A defect pair of a substitutional Be impurity at the Ga site and Li at an interstitial site in ZB GaAs (charge state 0) was studied in DFT (r2SCAN) (remark: such values missed their lab check; one k-point can split like atoms by about 0.3 eV), where its initial-state chemical shift of the As 3d binding energy with respect to the defect-free host, averaged over 3 atoms located 2.2 Å from the center of the defect equals -0.12 eV, its initial-state As 3d core-level shift ΔE_B with respect to the perfect crystal for the atom at 3.4 Å from the defect centre equals -0.27 eV, its initial-state chemical shift of the As 3d binding energy with respect to the defect-free host, averaged over 3 atoms located 3.7 Å from the center of the defect equals 0.10 eV and its initial-state As 3d core-level shift ΔE_B with respect to the perfect crystal for the atom at 5.6 Å from the defect centre equals 0.10 eV.

Within DFT (r2SCAN), a defect pair of a substitutional C impurity at the As site and a substitutional Si impurity at the Al site in zincblende AlAs (charge state 0) (remark: such values missed their lab check; one k-point can split like atoms by about 0.3 eV) is found to have an initial-state chemical shift of the As 3d binding energy with respect to the defect-free host, averaged over 3 atoms located 3.0 Å from the center of the defect of 0.43 eV, an initial-state chemical shift of the As 3d binding energy with respect to the defect-free host, averaged over 6 atoms located 4.1 Å from the center of the defect of -0.05 eV and an initial-state chemical shift of the As 3d binding energy with respect to the defect-free host, averaged over 2 atoms located 4.8 Å from the center of the defect of -0.07 eV.

Pd on Ga's site in CuAu-I ordered InGaAs2 in P-4m2 (In and Ga in alternate (001) planes (the real alloy is mostly random), charge +1) was studied in DFT (r2SCAN) (remark: such values missed their lab check; one k-point can split like atoms by about 0.3 eV), where its initial-state ΔE_B(As 3d), defective minus perfect crystal, for a single atom 2.4 Å from the defect centre (lower signed value of 2 site types there) equals 0.19 eV, its initial-state ΔE_B(As 3d) w.r.t. perfect crystal (one atom at r = 2.4 Å from defect center, higher-valued of 2 site types at this r) equals 0.34 eV and its initial-state chemical shift of the As 3d binding energy with respect to the defect-free host, averaged over 2 atoms located 2.5 Å from the center of the defect equals 0.46 eV.